Simulation summary

formula; space group; case; method; distance from Fe to its nearest atom (at the core, charge -1) [Å]; Löwdin charge of Fe (at the core, charge -1) [e]; Hirshfeld moment of Fe (at the core, charge -1) [μB]; distance of its best site from the core's centre (charge -1) [Å]; excess Voronoi volume of its best site in the clean core (charge -1) [%]
indium phosphide (InP); #216; Fe_In at the P core of the 90° Shockley partial dislocation, Burgers vector 1/6⟨112⟩, line along ⟨110⟩, glide plane (111), core structure: glide set, with the double-period reconstruction, one defect per 16.7 Å of line; r2SCAN meta-GGA; 2.39; 0.98; 3.37; 1.1; 4.4